Calculated properties

Q: What does rev-vdW-DF2//r2SCAN+rVV10 give for MoO2Cl2 adsorbed on a full inhibitor layer of aniline (bound by aniline + OH* → C6H6N* + H2O; 4.5 per nm²) on amorphous Al2O3 with 7.2 OH per nm² (1.11 nm² cell) (remark: not checked against measurements; one patch of a glass that a learned potential made; the slab has a lower form)?
A: The non-dissociative adsorption energy (negative if bound) is -0.26 eV.